First-principles data

According to LDA, polar orthorhombic (Pca21) Hf0.5Zr0.5O2 ((101) film at -2% biaxial strain, one quasi-random Hf16Zr16O64 cell, single domain, axis 1 the long one and 3 along the polarization as counted from fluorite) (remark: not checked against measurements) has a stiffness coefficient C44 of 97 GPa, a stiffness coefficient C55 of 107 GPa and a stiffness coefficient C66 of 150 GPa. At the PBEsol level, polar orthorhombic (Pca21) HfO2 with Y on 12.5% of the cation sites and compensating vacancies on 3.12% of the O sites (stress-free, one quasi-random Hf28Y4O62 cell, single domain, axis 1 the long one and 3 along the polarization as counted from fluorite) (remark: not checked against measurements) shows a stiffness coefficient C44 of 74 GPa, a stiffness coefficient C55 of 55 GPa and a stiffness coefficient C66 of 100 GPa. At the r2SCAN+rVV10 level, polar orthorhombic (space group No. 29) Hf0.5Zr0.5O2 co-substituted with La (6.25% of cation sites) and Sc (6.25% of cation sites) plus compensating O-site vacancies (3.12% of O sites) (stress-free, one Hf14Zr14La2Sc2O62 SQS, monodomain, 1 = long axis, 3 = polarization direction with fluorite as the nonpolar reference) (remark: not checked against measurements; the polar phase is strongly distorted) shows a stiffness coefficient C44 of 71 GPa, a stiffness coefficient C55 of 58 GPa and a stiffness coefficient C66 of 90 GPa. According to PBEsol, polar orthorhombic (Pca21) HfO2 with Y on 3.12% of the cation sites, Sc on 3.12% of the cation sites and compensating vacancies on 1.56% of the O sites (stress-free, one quasi-random Hf30YScO63 cell, single domain, axis 1 the long one and 3 along the polarization as counted from fluorite) (remark: not checked against measurements) has a stiffness coefficient C44 of 85 GPa, a stiffness coefficient C55 of 84 GPa and a stiffness coefficient C66 of 120 GPa. According to LDA, Lu/Nb co-substituted Pca2₁ HfO2 (Lu on 6.25% of cation sites, Nb on 6.25% of cation sites) (stress-free, one Hf28Lu2Nb2O64 SQS, monodomain, 1 = long axis, 3 = polarization direction with fluorite as the nonpolar reference) (remark: not checked against measurements) has a stiffness coefficient C44 of 93 GPa, a stiffness coefficient C55 of 99 GPa and a stiffness coefficient C66 of 140 GPa. At the r2SCAN+rVV10 level, polar orthorhombic (Pca21) ZrO2 with Ce on 12.5% of the cation sites (stress-free, one quasi-random Zr28Ce4O64 cell, single domain, axis 1 the long one and 3 along the polarization as counted from fluorite) (remark: not checked against measurements) shows a stiffness coefficient C44 of 81 GPa, a stiffness coefficient C55 of 78 GPa and a stiffness coefficient C66 of 111 GPa. At the LDA level, polar orthorhombic (Pca21) HfO2 with Y on 12.5% of the cation sites and Ta on 12.5% of the cation sites (stress-free, one quasi-random Hf24Y4Ta4O64 cell, single domain, axis 1 the long one and 3 along the polarization as counted from fluorite) (remark: not checked against measurements) shows a stiffness coefficient C44 of 91 GPa, a stiffness coefficient C55 of 94 GPa and a stiffness coefficient C66 of 136 GPa. According to PBEsol, Cr-doped polar orthorhombic Hf0.5Zr0.5O2 (Pca2₁) with Cr on 18.8% of cation sites and charge-compensating vacancies on 4.69% of O sites (stress-free, one Hf13Zr13Cr6O61 SQS, monodomain, 1 = long axis, 3 = polarization direction with fluorite as the nonpolar reference) (remark: not checked against measurements) has a stiffness coefficient C44 of 73 GPa, a stiffness coefficient C55 of 49 GPa and a stiffness coefficient C66 of 83 GPa. At the r2SCAN+rVV10 level, Ge-substituted Pca2₁ Hf0.5Zr0.5O2, 6.25% of cation sites ((001)-oriented film, ε = 0% (biaxial), one Hf15Zr15Ge2O64 special quasirandom structure, monodomain, x1 along the long cell axis, x3 along P referenced to fluorite) (remark: not checked against measurements) shows a stiffness coefficient C44 of 86 GPa, a stiffness coefficient C55 of 69 GPa and a stiffness coefficient C66 of 112 GPa. At the r2SCAN+rVV10 level, Al-doped polar orthorhombic Hf0.5Zr0.5O2 (Pca2₁) with Al on 6.25% of cation sites and charge-compensating vacancies on 1.56% of O sites ((111)-oriented film, ε = 0% (biaxial), one Hf15Zr15Al2O63 special quasirandom structure, monodomain, x1 along the long cell axis, x3 along P referenced to fluorite) (remark: not checked against measurements) shows a stiffness coefficient C44 of 73 GPa, a stiffness coefficient C55 of 59 GPa and a stiffness coefficient C66 of 102 GPa. According to r2SCAN, polar orthorhombic (Pca21) Hf0.5Zr0.5O2 with Al on 3.12% of the cation sites, Sc on 3.12% of the cation sites and compensating vacancies on 1.56% of the O sites (stress-free, one quasi-random Hf15Zr15AlScO63 cell, single domain, axis 1 the long one and 3 along the polarization as counted from fluorite) (remark: not checked against measurements) has a stiffness coefficient C44 of 82 GPa, a stiffness coefficient C55 of 71 GPa and a stiffness coefficient C66 of 112 GPa. According to PBEsol, Sc-doped polar orthorhombic ZrO2 (Pca2₁) with Sc on 6.25% of cation sites and charge-compensating vacancies on 1.56% of O sites ((001)-oriented film, ε = -1% (biaxial), one Zr30Sc2O63 special quasirandom structure, monodomain, x1 along the long cell axis, x3 along P referenced to fluorite) (remark: not checked against measurements) has a stiffness coefficient C44 of 77 GPa, a stiffness coefficient C55 of 82 GPa and a stiffness coefficient C66 of 118 GPa. According to r2SCAN+rVV10, Ce-substituted Pca2₁ Hf0.5Zr0.5O2, 12.5% of cation sites ((001)-oriented film, ε = +2% (biaxial), one Hf14Zr14Ce4O64 special quasirandom structure, monodomain, x1 along the long cell axis, x3 along P referenced to fluorite) (remark: not checked against measurements) has a stiffness coefficient C44 of 80 GPa, a stiffness coefficient C55 of 64 GPa and a stiffness coefficient C66 of 94 GPa. At the PBEsol level, polar orthorhombic (Pca21) HfO2 with Al on 12.5% of the cation sites and compensating vacancies on 3.12% of the O sites ((001) film at 0% biaxial strain, one quasi-random Hf28Al4O62 cell, single domain, axis 1 the long one and 3 along the polarization as counted from fluorite) (remark: not checked against measurements; a more distorted form of the stress-free polar phase is lower) shows a stiffness coefficient C44 of 79 GPa, a stiffness coefficient C55 of 45 GPa and a stiffness coefficient C66 of 95 GPa. According to r2SCAN, Sc-doped polar orthorhombic Hf0.5Zr0.5O2 (Pca2₁) with Sc on 12.5% of cation sites and charge-compensating vacancies on 3.12% of O sites ((001)-oriented film, ε = 0% (biaxial), one Hf14Zr14Sc4O62 special quasirandom structure, monodomain, x1 along the long cell axis, x3 along P referenced to fluorite) (remark: not checked against measurements) has a stiffness coefficient C44 of 71 GPa, a stiffness coefficient C55 of 57 GPa and a stiffness coefficient C66 of 92 GPa. According to HSE06, Zn-doped polar orthorhombic Hf0.5Zr0.5O2 (Pca2₁) with Zn on 6.25% of cation sites and charge-compensating vacancies on 3.12% of O sites (stress-free, one Hf15Zr15Zn2O62 SQS, monodomain, 1 = long axis, 3 = polarization direction with fluorite as the nonpolar reference) (remark: not checked against measurements) has a stiffness coefficient C44 of 77 GPa, a stiffness coefficient C55 of 71 GPa and a stiffness coefficient C66 of 99 GPa.